DFT results

Q: What does r2SCAN + SOC give for free holes in Nb4Li2O11 [#15]?
A: The Seebeck coefficient at 900 K (doping 1e+18 per cm³) is 817 μV/K, the Seebeck coefficient at 900 K (doping 1e+19 per cm³) is 619 μV/K, the Seebeck coefficient at 900 K (doping 1e+20 per cm³) is 421 μV/K and the Seebeck coefficient at 900 K (doping 1e+21 per cm³) is 228 μV/K.

Task: estimate the HSE06 + SOC result for free holes in ScBr3 [#148].
Answer: Seebeck coefficient at 900 K (doping 1e+18 per cm³) 732 μV/K, Seebeck coefficient at 900 K (doping 1e+19 per cm³) 533 μV/K, Seebeck coefficient at 900 K (doping 1e+20 per cm³) 337 μV/K and Seebeck coefficient at 900 K (doping 1e+21 per cm³) 150 μV/K

Q: What does HSE06 + SOC give for CB electrons in V4Bi3YO16 [#21]?
A: The Seebeck coefficient at 900 K (doping 1e+18 per cm³) is -764 μV/K, the Seebeck coefficient at 900 K (doping 1e+19 per cm³) is -566 μV/K, the Seebeck coefficient at 900 K (doping 1e+20 per cm³) is -367 μV/K and the Seebeck coefficient at 900 K (doping 1e+21 per cm³) is -169 μV/K.

Task: estimate the HSE06 + SOC result for CB electrons in dolomite-type MgSnB2O6.
Answer: Seebeck coefficient at 900 K (doping 1e+18 per cm³) -606 μV/K, Seebeck coefficient at 900 K (doping 1e+19 per cm³) -408 μV/K, Seebeck coefficient at 900 K (doping 1e+20 per cm³) -219 μV/K and Seebeck coefficient at 900 K (doping 1e+21 per cm³) -79 μV/K

Task: estimate the r2SCAN + SOC result for CB electrons in Sr2OI2 [#72].
Answer: Seebeck coefficient at 900 K (doping 1e+18 per cm³) -558 μV/K, Seebeck coefficient at 900 K (doping 1e+19 per cm³) -361 μV/K and Seebeck coefficient at 900 K (doping 1e+20 per cm³) -178 μV/K

Q: What does r2SCAN + SOC give for free holes in CdCu2GeSe2S2 [#42] (remark: The undoped crystal's own electrons and holes change the coefficient by 10 μV/K or more up to 10¹⁸ per cm³ at 600 K and up to 10¹⁹ at 900 K, and the second set's often at heavier doping and lower temperature too. Those values, of which some even have their sign reversed, hang on the gap, and on giving electrons and holes the same relaxation time. r2SCAN usually makes a gap too narrow. HSE06 gives these bands a gap of 1.19 eV)?
A: The Seebeck coefficient at 900 K (doping 1e+18 per cm³) is -138 μV/K, the Seebeck coefficient at 900 K (doping 1e+19 per cm³) is 296 μV/K, the Seebeck coefficient at 900 K (doping 1e+20 per cm³) is 361 μV/K and the Seebeck coefficient at 900 K (doping 1e+21 per cm³) is 183 μV/K.

Q: What does r2SCAN + SOC give for free holes in RbBe2BO3F2 [#167]?
A: The Seebeck coefficient at 900 K (doping 1e+18 per cm³) is 831 μV/K, the Seebeck coefficient at 900 K (doping 1e+19 per cm³) is 633 μV/K, the Seebeck coefficient at 900 K (doping 1e+20 per cm³) is 435 μV/K and the Seebeck coefficient at 900 K (doping 1e+21 per cm³) is 239 μV/K.

Q: What does r2SCAN + SOC give for free holes in hexagonal perovskite MgRbH3 [#194]?
A: The Seebeck coefficient at 900 K (doping 1e+18 per cm³) is 724 μV/K, the Seebeck coefficient at 900 K (doping 1e+19 per cm³) is 526 μV/K, the Seebeck coefficient at 900 K (doping 1e+20 per cm³) is 329 μV/K and the Seebeck coefficient at 900 K (doping 1e+21 per cm³) is 140 μV/K.

Q: What does HSE06 + SOC give for free holes in epsilon-HfH2 [#139]?
A: The Seebeck coefficient at 900 K (doping 1e+18 per cm³) is -17 μV/K, the Seebeck coefficient at 900 K (doping 1e+19 per cm³) is -17 μV/K, the Seebeck coefficient at 900 K (doping 1e+20 per cm³) is -17 μV/K and the Seebeck coefficient at 900 K (doping 1e+21 per cm³) is -13 μV/K.

Task: estimate the r2SCAN + SOC result for free holes in ordered Mg0.4Cd0.2Zn0.4Te [#119].
Answer: Seebeck coefficient at 900 K (doping 1e+18 per cm³) 646 μV/K, Seebeck coefficient at 900 K (doping 1e+19 per cm³) 448 μV/K, Seebeck coefficient at 900 K (doping 1e+20 per cm³) 256 μV/K and Seebeck coefficient at 900 K (doping 1e+21 per cm³) 95 μV/K

Q: What does r2SCAN + SOC give for CB electrons in hexagonal Ge2Sb2Te5 [#164] (remark: The undoped crystal's own electrons and holes change the coefficient by 10 μV/K or more up to 10¹⁹ per cm³ at 300 K, up to 10²⁰ at 600 K and up to 10²¹ at 900 K, and the second set's often at heavier doping and lower temperature too. Those values, of which some even have their sign reversed, hang on the gap, and on giving electrons and holes the same relaxation time. r2SCAN usually makes a gap too narrow. HSE06 gives these bands a gap of 0.09 eV)?
A: The Seebeck coefficient at 900 K (doping 1e+18 per cm³) is -5 μV/K, the Seebeck coefficient at 900 K (doping 1e+19 per cm³) is -10 μV/K, the Seebeck coefficient at 900 K (doping 1e+20 per cm³) is -57 μV/K and the Seebeck coefficient at 900 K (doping 1e+21 per cm³) is -103 μV/K.

Task: estimate the HSE06 + SOC result for free holes in Pd2Ni2Zr3Sb4 [#6].
Answer: Seebeck coefficient at 900 K (doping 1e+18 per cm³) -23 μV/K, Seebeck coefficient at 900 K (doping 1e+19 per cm³) -23 μV/K, Seebeck coefficient at 900 K (doping 1e+20 per cm³) -21 μV/K and Seebeck coefficient at 900 K (doping 1e+21 per cm³) -4 μV/K

Q: What does r2SCAN + SOC give for CB electrons in KRbS [#62]?
A: The Seebeck coefficient at 900 K (doping 1e+18 per cm³) is -493 μV/K, the Seebeck coefficient at 900 K (doping 1e+19 per cm³) is -297 μV/K and the Seebeck coefficient at 900 K (doping 1e+20 per cm³) is -124 μV/K.

Task: estimate the r2SCAN + SOC result for CB electrons in H3O5LiS [#33].
Answer: Seebeck coefficient at 900 K (doping 1e+18 per cm³) -568 μV/K, Seebeck coefficient at 900 K (doping 1e+19 per cm³) -371 μV/K and Seebeck coefficient at 900 K (doping 1e+20 per cm³) -184 μV/K

Q: What does HSE06 + SOC give for free holes in LiNH11B3 [#9] (remark: The holes are so heavy that they may hop rather than move in bands, which the calculation assumes)?
A: The Seebeck coefficient at 900 K (doping 1e+18 per cm³) is 836 μV/K, the Seebeck coefficient at 900 K (doping 1e+19 per cm³) is 637 μV/K, the Seebeck coefficient at 900 K (doping 1e+20 per cm³) is 439 μV/K and the Seebeck coefficient at 900 K (doping 1e+21 per cm³) is 241 μV/K.

Q: What does HSE06 + SOC give for holes in ZnAu2F8 [P21/c] (remark: The holes are so heavy that they may hop rather than move in bands, which the calculation assumes)?
A: The Seebeck coefficient at 900 K (doping 1e+18 per cm³) is 864 μV/K, the Seebeck coefficient at 900 K (doping 1e+19 per cm³) is 666 μV/K, the Seebeck coefficient at 900 K (doping 1e+20 per cm³) is 467 μV/K and the Seebeck coefficient at 900 K (doping 1e+21 per cm³) is 267 μV/K.